formula	space group	system	method	remark	result
elemental rhodium	Fm3̄m, #225	As substituting for Rh at an intrinsic stacking fault (ISF) on (111)	RPBE on r2SCAN geometries	not checked against measurements	segregation energy (on the site nearest the fault plane, negative if bound) -0.107 eV
elemental silicon	Fd3̄m, #227	O interstitial at the (111) intrinsic stacking fault, q = 0	r2SCAN (VASP)	not checked against measurements	segregation energy (on the lowest site in the fault, negative if bound) -0.020 eV
Mg in place of one Co atom 0.9 Å below the Co/Si-terminated CoSi(100) surface	-	Mg relaxes off the site	r2SCAN+rVV10 on rescaled rev-vdW-DF2 geometries	the same calculation in rev-vdW-DF2 missed its lab check on pure metals; the slab may have a lower magnetic state	segregation energy (from the like site 4.3 Å deep, negative if this site is favored) -1.85 eV
aluminium	Fm3̄m, #225	substitutional W solute on the Al site at a coherent (111) twin boundary	PBEsol on rescaled r2SCAN geometries (VASP)	not checked against measurements; the reference site may not be converged	segregation energy (on the site nearest the fault plane, negative if bound) -0.053 eV
Al-terminated θ-CuAl₂(001) with one Cu atom 1.0 Å below the surface replaced by S	-	S does not stay on-site when relaxed	rev-vdW-DF2	this method missed its lab check on pure metals; reference state: a host atom moved far off its site	segregation energy (from the like site 3.5 Å deep, negative if this site is favored) -2.22 eV
copper	Fm3̄m, #225	substitutional Ir on the Cu site at the maximum of the generalized stacking fault energy (GSFE) curve for 1/2[11̄0] slip on the (110) plane	RPBE on r2SCAN geometries	not checked against measurements	segregation energy (on the site nearest the fault plane, negative if bound) 0.269 eV; segregation energy (on the lowest site near the fault, negative if bound) 0.007 eV
columbium	Im3̄m, #229	substitutional Ca solute on the Nb site at a coherent (112) twin boundary, after a lateral shift from the ideal structure	r²SCAN	not checked against measurements; the reference site may not be converged	segregation energy (on the site nearest the fault plane, negative if bound) -0.208 eV
carborundum	P6₃mc, #186	B_C substitutional defect at a (0001) double Shockley SF (DSSF) with (6,2) stacking, 4H polytype, Zhdanov notation read towards the Si face, charge state -1	HSE06 on r2SCAN geometries (VASP)	not checked against measurements; uncertain by about 0.01 eV from the potential step across the fault	segregation energy (on the site nearest the fault plane, negative if bound, from the bulk's cubic site, from the side of the polar fault on which the guest's energy is lower) 0.165 eV; segregation energy (on the lowest site near the fault, negative if bound, from the bulk's cubic site, from the side of the polar fault on which the guest's energy is lower) 0.099 eV
gallium(III) antimonide	F4̄3m, #216	Ti substituting for Ga at an intrinsic stacking fault (ISF) on (111), q = +1	HSE06 on r2SCAN geometries	not checked against measurements	segregation energy (on the site nearest the fault plane, negative if bound, from the side of the polar fault on which the guest's energy is lower) -0.094 eV
Ru	Fm-3m	interstitial N at the intrinsic stacking fault on (111)	RPBE on rescaled r2SCAN geometries (VASP)	not checked against measurements	segregation energy (on the lowest site in the fault, negative if bound) 0.952 eV; segregation energy (on the lowest site near the fault, negative if bound) 0.098 eV
WSi2	I4/mmm	W vacancy at the stacking fault on (110), with a shift of 1/4[1-11]	r²SCAN	not checked against measurements	segregation energy (on the site nearest the fault plane, negative if bound) 0.120 eV; segregation energy (on the lowest site near the fault, negative if bound) -0.429 eV
GaN	P63mc	As on N's site at the extrinsic stacking fault on (0001), charge 0	PBEsol on r2SCAN geometries	not checked against measurements	segregation energy (on the site nearest the fault plane, negative if bound) -0.070 eV; segregation energy (on the lowest site near the fault, negative if bound) -0.082 eV
germanium	Fd3̄m, #227	Pb substituting for Ge at an extrinsic stacking fault (ESF) on (111), q = 0	HSE06 on r2SCAN geometries (VASP)	not checked against measurements	segregation energy (on the site nearest the fault plane, negative if bound) -0.002 eV; segregation energy (on the lowest site near the fault, negative if bound) -0.043 eV
zinc telluride	F4̄3m, #216	Fe substituting for Zn at an intrinsic stacking fault (ISF) on (111), q = +1	r²SCAN	not checked against measurements	segregation energy (on the site nearest the fault plane, negative if bound, from the side of the polar fault on which the guest's energy is lower) 0.000 eV; segregation energy (on the lowest site near the fault, negative if bound, from the side of the polar fault on which the guest's energy is lower) -0.007 eV
metallic silver	Fm3̄m, #225	Co substituting for Ag at an intrinsic stacking fault (ISF) on (111)	PBEsol on r2SCAN geometries	not checked against measurements	segregation energy (on the site nearest the fault plane, negative if bound) 0.062 eV; segregation energy (on the lowest site near the fault, negative if bound) 0.001 eV
aluminium nitride	P6₃mc, #186	Sb_N at the inversion domain boundary with the IDB* structure on the (101̄0) plane, q = 0	PBEsol on r2SCAN geometries	not checked against measurements	segregation energy (on the site nearest the fault plane, negative if bound) 0.154 eV; segregation energy (on the lowest site near the fault, negative if bound) -0.052 eV
indium monophosphide	F4̄3m, #216	beryllium on an indium site at an antiphase domain boundary lying on (110), translated along the interface relative to the ideal geometry, total charge -1	PBEsol on r2SCAN geometries	not checked against measurements; the reference site may not be converged	segregation energy (on the site nearest the fault plane, negative if bound) 0.122 eV; segregation energy (on the lowest site near the fault, negative if bound) 0.065 eV
gold	Fm3̄m, #225	V substituting for Au at an intrinsic stacking fault (ISF) on (111)	RPBE on r2SCAN geometries	not checked against measurements	segregation energy (on the site nearest the fault plane, negative if bound) 0.056 eV; segregation energy (on the lowest site near the fault, negative if bound) 0.004 eV
wolfram	Im3̄m, #229	substitutional Sc on the W site at the maximum of the generalized stacking fault energy (GSFE) curve for 1/2[11̄1] slip on the (110) plane	r²SCAN	not checked against measurements	segregation energy (on the site nearest the fault plane, negative if bound) -0.320 eV; change in the fault energy per 1% of sites (estimated for a dilute random solution) -6.6 mJ/m²
molybdenum	Im3̄m, #229	substitutional Te solute on the Mo site at a coherent (112) twin boundary	PBEsol on r2SCAN geometries	not checked against measurements	segregation energy (on the site nearest the fault plane, negative if bound) -0.339 eV; segregation energy (on the lowest site near the fault, negative if bound) -0.363 eV
nickel monoaluminide	Pm3̄m, #221	aluminum on a nickel site at an antiphase domain boundary lying on (110), 1/2[11̄1] shift, after a sideways translation away from the ideal geometry	PBEsol on r2SCAN geometries	not checked against measurements	segregation energy (on the site nearest the fault plane, negative if bound) -0.558 eV
gallium monophosphide	F4̄3m, #216	vacant P site at the coherent twin boundary lying on the (111) plane, rotational twin, charge state +1	r2SCAN (VASP)	not checked against measurements; uncertain by about 0.005 eV from the potential step across the fault	segregation energy (on the site nearest the fault plane, negative if bound, from the side of the polar fault on which the guest's energy is lower) -0.014 eV; segregation energy (on the lowest site near the fault, negative if bound, from the side of the polar fault on which the guest's energy is lower) -0.049 eV
indium mononitride	P6₃mc, #186	Ge solute atom at an N lattice site near the I2 SF on (0001), q = -1	PBEsol on r2SCAN geometries	not checked against measurements	segregation energy (on the site nearest the fault plane, negative if bound, from the side of the polar fault on which the guest's energy is lower) -0.069 eV
Pt	Fm-3m	Pt vacancy at the intrinsic stacking fault on (111)	PBEsol on r2SCAN geometries	not checked against measurements	segregation energy (on the site nearest the fault plane, negative if bound) 0.082 eV; segregation energy (on the lowest site near the fault, negative if bound) -0.034 eV
Al3Sc	Pm-3m	W on Al's site at the superlattice intrinsic stacking fault on (111), with a shift of 1/3[-1-12]	r²SCAN	not checked against measurements	segregation energy (on the site nearest the fault plane, negative if bound) -0.219 eV; change in the fault energy per 1% of sites (estimated for a dilute random solution) -12.9 mJ/m²
substitutional Mg on the Ni site 0.7 Å below the Ni-terminated δ-Ni₂Si(100) surface	-	off-site relaxation of Mg, indices for a cell with b < a < c	BEEF-vdW on rescaled rev-vdW-DF2 geometries	the same calculation in rev-vdW-DF2 missed its lab check on pure metals	segregation energy (from the like site 3.8 Å deep, negative if this site is favored) -1.26 eV
IrSi(011) slab with one Zn atom substituted at the Ir site 0.8 Å below its Si-terminated surface	-	indices refer to a cell with b < a < c	RPBE on rescaled rev-vdW-DF2 geometries	the same calculation in rev-vdW-DF2 missed its lab check on pure metals; reference state: a whole plane shifted sideways, so it may depend on the slab's size	segregation energy (from the like site 3.5 Å deep, negative if this site is favored) -0.29 eV
titanium(III) nitride	Fm3̄m, #225	substitutional Zr on the Ti site at the maximum of the generalized stacking fault energy (GSFE) curve for 1/2[11̄0] slip on the (110) plane	PBEsol on r2SCAN geometries	not checked against measurements	segregation energy (on the site nearest the fault plane, negative if bound) 0.006 eV; segregation energy (on the lowest site near the fault, negative if bound) -0.002 eV
zinc monoxide	P6₃mc, #186	Sb_O at the PSF on the (112̄0) plane, R = 1/2[11̄01], q = -1	PBEsol on r2SCAN geometries	not checked against measurements	segregation energy (on the site nearest the fault plane, negative if bound) -0.788 eV
C	Fd-3m	Al on C's site at the intrinsic stacking fault on (111), charge -1	HSE06 on r2SCAN geometries (VASP)	not checked against measurements	segregation energy (on the site nearest the fault plane, negative if bound) -0.594 eV
gallium monoarsenide	F4̄3m, #216	zinc on a gallium site at an antiphase domain boundary lying on (110), translated along the interface relative to the ideal geometry, total charge -1	r2SCAN (VASP)	not checked against measurements	segregation energy (on the site nearest the fault plane, negative if bound) 0.242 eV; segregation energy (on the lowest site near the fault, negative if bound) -0.053 eV